{"formula": "GeSi3C4", "sg": "P3m1", "case": "on the lattice of SnSi3C4", "xc": "GFN1-xTB (tight binding)", "C33 [GPa]": 395.7, "C44 [GPa]": 106.3}
{"formula": "KBa4P3O", "sg": "I4/mcm", "xc": "SevenNet-0 (machine-learned potential)", "remark": "without LO-TO splitting", "highest-frequency Γ mode without LO–TO splitting [cm^-1]": 382}
{"formula": "spinel Y2CdSe4", "sg": "Fd-3m", "xc": "DFT (PBE)", "calculated VBM–CBM gap [eV]": 0.60}
{"formula": "NdFeO3", "sg": "Pm-3m, cubic", "xc": "DFT (PBE)", "remark": "not the ground state", "magnetization M [μB/atom]": 1.21}
{"formula": "Ga7N3As3P", "sg": "R3m, rhombohedral", "xc": "MACE-MPA-0 (machine-learned potential)", "lowest optical-branch frequency at the BZ center (negative for an imaginary mode) [cm^-1]": 35.26}
{"formula": "polar orthorhombic ZrO2", "xc": "r2SCAN meta-GGA", "harmonic average of the effective mass of holes over crystal directions [mₑ]": 1.937}
{"formula": "NbMo", "sg": "Cmmm", "case": "at 8 GPa", "xc": "DFT (PBEsol)", "remark": "without LO-TO splitting", "highest-frequency Γ mode without LO–TO splitting [cm^-1]": 271}
{"formula": "RbAgO", "sg": "I4/mmm, tetragonal", "xc": "DFT (PBEsol)", "remark": "doubtful", "harmonic average of the effective mass of holes over crystal directions [mₑ]": 3.587}
{"formula": "Sn2Pb4C3Ge3", "sg": "P3m1, trigonal", "xc": "DFT (PBEsol)", "remark": "doubtful: it includes the strain energy of another functional's geometry", "E_form [eV per atom]": 0.81}
{"formula": "ZnGeAs2", "sg": "P-4m2", "xc": "DFT-LDA", "E_form [eV per atom]": -0.11, "expt.": "ZnGeAs2 (I-42d): formation enthalpy = -73.2 kJ/mol"}
{"formula": "tetragonal TaRu", "case": "initial space group Cmmm", "xc": "DFT (PBEsol)", "E_form [eV per atom]": -0.28}
{"formula": "Al3Cu", "sg": "Pm-3m, cubic", "xc": "r2SCAN meta-GGA", "remark": "doubtful", "density of states within about 0.2 eV of the Fermi energy [states/eV per atom]": 0.343, "Fermi-surface average of v_F [10⁵ m/s]": 12.55}
{"formula": "Au12Sn3Sb", "sg": "Pmm2, orthorhombic", "xc": "DFT-LDA", "calculated VBM–CBM gap [eV]": 0.00}
{"formula": "Mo4N3", "sg": "I4/mmm, tetragonal", "xc": "DFT (PBEsol)", "volume per atom [Å3/atom]": 10.7}
{"formula": "Rb2GeSnIBr5", "sg": "Pmmm, orthorhombic", "xc": "revPBE+D3(BJ)", "remark": "doubtful: the gap is so narrow that the bands may be inverted", "CBM effective mass [mₑ]": 0.06}
{"formula": "YAl3O6", "sg": "R3, rhombohedral", "xc": "r2SCAN meta-GGA", "mass density [g/cc]": 4.606, "mean nearest-neighbour (NN) spacing [Å]": 1.903, "length of lattice vector a [Å]": 5.019, "unit-cell edge length c [Å]": 13.18, "mean bond length between the Y site and its 6 nearest neighbours [Å]": 2.303}